Crystal & Case & Method & Remark & PL FWHM (0 K, electron capture, initial charge -2) [eV] \\
\hline
baddeleyite-type HfO2 & interstitial B atom, net spin 1 μB at charge -2 and 0 μB at charge -3, in a metastable form at charge -2 & DD-r2SCAN & one charge is never the lowest (negative U); such values missed their lab check & 0.47 \\